Ti2Pt2AlP in R3m was studied in DFT (PBEsol) (remark: doubtful: it includes the strain energy of another functional's geometry), where its formation energy equals -0.9 eV per atom.
Within r2SCAN+D3(BJ), CuF in I4/mmm is found to have a net magnetic moment of 0.0 μB per atom.
Cd5Pd5Sr2 in P-6m2 was studied in DFT (PBEsol), where its bulk modulus equals 85 GPa.
An atomically thin sheet of PbSeO3 (-1.5% biaxial strain in its plane) was studied in WC (remark: doubtful), where its mean electron effective mass equals 1.11 electron masses.